Computed values

With HSEsol, we obtain for Nb3Pd2 (space group I4/mmm) a calculated band gap of 0.00 eV. Calculations on Na2HgGeTeSSe2 (space group P1) with GGA-PBEsol yield a V/N of 26.6 A^3/atom.